Calculated properties

[r2SCAN with HSE06 band edges] dirhodium phosphide/InGaP₂(001) Schottky junction (remark: this method failed its lab check): electron barrier = 0.78 eV, hole barrier = 0.95 eV
[r2SCAN+rVV10 with HSE06 band edges] P-6m2 NbN(10-10) on P43212 Y2Ge2O7(100) (remark: this method failed a lab check: a barrier's change between two metals on one substrate): electron barrier = 1.88 eV, hole barrier = 3.95 eV
[r2SCAN with HSE06 band edges] WRh₃/InGaP₂(001) Schottky junction (remark: this method failed its lab check): electron barrier = 0.90 eV, hole barrier = 0.83 eV
[r2SCAN+rVV10 with HSE06 band edges] film of Ru₂Si(010) on germanium monosulfide (001) (remark: this method failed a lab check: a barrier's change between two metals on one substrate): electron barrier = 1.17 eV, hole barrier = 0.52 eV
[r2SCAN with hybrid band edges] 4H-SiC–Ca₀.₆Si₀.₄O₁.₂N₀.₁₃ interface (remark: a learned potential made the glass; this method failed a lab check: barrier for electrons): electron barrier = 0.475 eV
[r2SCAN] O as an interstitial at the interface of WSi2(110) on Si(001), 1.12×10¹⁴ per cm² (remark: another sort of site lies lower; an idealized interface; this method failed its lab check): electron barrier = 0.61 eV, hole barrier = 0.17 eV
[r2SCAN] Cl as an interstitial at the interface of NiSi(212) on Si(001), 1.69×10¹⁴ per cm² (remark: another sort of site lies lower; an idealized interface; this method failed its lab check): electron barrier = 0.37 eV, hole barrier = 0.41 eV
[r2SCAN with HSE06 band edges] HfPt₃/gallium nitride (0001̄) Schottky junction (remark: this method failed its lab check): electron barrier = 1.07 eV, hole barrier = 2.09 eV
[r2SCAN with hybrid band edges] monolayer tungsten diselenide–Ga₂Si₂O₇ interface (remark: a learned potential made the glass; this method failed its lab check): electron barrier = 0.275 eV, hole barrier = 4.80 eV
[r2SCAN+rVV10 with HSE06 band edges] film of zirconium disilicide (010) on Gd₃NbO₇(010) (remark: this method failed a lab check: a barrier's change between two metals on one substrate; 4f levels left out): electron barrier = 1.85 eV, hole barrier = 2.41 eV
[r2SCAN with HSE06 band edges] nickel monoaluminide/H-terminated diamond(111) Schottky junction (remark: this method failed its lab check): electron barrier = 4.78 eV, hole barrier = 0.52 eV
[r2SCAN] the interface of PdSi(001) on Si(111) (remark: an idealized interface; this method failed its lab check): electron barrier = 0.53 eV, hole barrier = 0.25 eV
[r2SCAN+rVV10 with HSE06 band edges] gold(001)/magnesium silicon nitride (010) (β-NaFeO2 structure) stack: electron barrier = 3.39 eV
[r2SCAN+rVV10 with HSE06 band edges] film of HfMo₂(111) on cubic hafnium oxide (111) (remark: this method failed a lab check: a barrier's change between two metals on one substrate): electron barrier = 1.31 eV, hole barrier = 4.12 eV
[r2SCAN with HSE06 band edges] Hf₂Ga/zinc oxide (0001) Schottky junction (remark: this method failed its lab check): electron barrier = -0.21 eV, hole barrier = 2.71 eV
[r2SCAN with HSE06 band edges] nickel monosilicide/gallium antimonide (001) Schottky junction (remark: this method failed a lab check: a barrier's change between two contacts on one III–V crystal; this method failed a lab check: a barrier's change between two nitrides or other such compounds on Si or Ge): electron barrier = 0.46 eV, hole barrier = 0.08 eV
[r2SCAN with HSE06 band edges] sodium/AlGaN₂(0001̄) Schottky junction (remark: this method failed its lab check): electron barrier = 3.97 eV, hole barrier = 0.21 eV
[r2SCAN+rVV10 with HSE06 band edges] bismuth(0001)/magnesium fluoride (110) (rutile structure) stack: electron barrier = 2.56 eV
[r2SCAN+rVV10 with HSE06 band edges] film of cobalt aluminide (110) on Y₆WO₁₂(112̄0) (remark: this method failed a lab check: a barrier's change between two metals on one substrate): electron barrier = 0.76 eV, hole barrier = 3.65 eV
[r2SCAN with HSE06 band edges] Ir on ZnO(000-1) (remark: this method failed its lab check): electron barrier = -0.19 eV, hole barrier = 2.69 eV [observed: Ir on ZnO: Schottky barrier for electrons 0.69 eV ((0001) face, Zn-terminated, n-type)]
[r2SCAN with HSE06 band edges] NbIr/c-BN(001) Schottky junction (remark: this method failed its lab check): electron barrier = 3.27 eV, hole barrier = 2.51 eV
[r2SCAN+rVV10 with HSE06 band edges] film of hafnium(0001) on Cu₂CdGeTe₄(103) (remark: this method failed a lab check: a barrier's change between two metals on one substrate): electron barrier = 0.48 eV, hole barrier = 0.04 eV
[r2SCAN with hybrid band edges] amorphous Ta0.7Dy0.3O2.2 on GaN (remark: a learned potential made the glass; this method failed a lab check: barrier for electrons; 4f levels left out): electron barrier = 1.549 eV
[r2SCAN with HSE06 band edges] cadmium/InAlAs₂(110) Schottky junction (remark: this method failed a lab check: a barrier's change between two contacts on one III–V crystal; this method failed a lab check: a barrier's change between two nitrides or other such compounds on Si or Ge): electron barrier = 0.74 eV, hole barrier = 0.62 eV
[r2SCAN+rVV10 with HSE06 band edges] film of tetragonal molybdenum dioxide (100) on ilmenite-type calcium stannate (0001) (remark: this method failed a lab check: a barrier's change between two metals on one substrate): electron barrier = 3.87 eV, hole barrier = 0.93 eV
[r2SCAN+rVV10 with HSE06 band edges] cobalt(0001)/calcium oxide (110) (rock salt structure) stack: electron barrier = 2.00 eV
[r2SCAN+rVV10 with HSE06 band edges] film of erbium arsenide (100) on indium arsenide (100) (remark: this method failed a lab check: a barrier's change between two metals on one substrate; 4f levels left out): electron barrier = -0.05 eV, hole barrier = 0.34 eV
[r2SCAN with HSE06 band edges] PdCoO2 on InAlP2(001) (remark: this method failed a lab check: a barrier's change between two contacts on one III–V crystal; this method failed a lab check: a barrier's change between two nitrides or other such compounds on Si or Ge): electron barrier = 1.20 eV, hole barrier = 1.03 eV
[r2SCAN] interface between C54 TiSi₂(311) and Si(111) (remark: an idealized interface; this method failed its lab check): electron barrier = 0.29 eV, hole barrier = 0.49 eV
[r2SCAN with hybrid band edges] amorphous Sc0.7Si0.3O1.65 on Ge (remark: a learned potential made the glass; this method failed its lab check): electron barrier = 3.12 eV, hole barrier = 3.101 eV
[r2SCAN with hybrid band edges] amorphous Zr0.8Y0.2O1.9 on Ge (remark: a learned potential made the glass; this method failed its lab check): electron barrier = 2.213 eV, hole barrier = 2.762 eV
[r2SCAN with HSE06 band edges] trinickel boride/α-Ga₂O₃(0001) Schottky junction (remark: this method failed its lab check): electron barrier = 0.81 eV, hole barrier = 3.81 eV